DFT results

According to DFT-PBEsol, Zr4AsN3 (space group Pm-3m) has a transverse sound velocity vt of the polycrystalline aggregate of 4.058 km s⁻¹ and a Debye temperature from elastic constants of 557.3 K. At the hybrid DFT (HSE06) level, Vac_O^{0} (next to 1 Ni and 2 Te) in NiTe2V2O10 (space group P-1) (30-atom cell, from the pure elements) (remark: doubtful: it includes the strain energy of another functional's geometry) shows a formation energy of 2.85 eV. According to mTASK, Cs3Ag3P2 (cesium silver phosphide) (space group R-3m) has a reciprocal of the direction-averaged inverse hole effective mass of 1.522 m_e. At the DFT-PBEsol level, KFr3Br2Cl2 (space group Cmmm) shows a K0 of 14 GPa.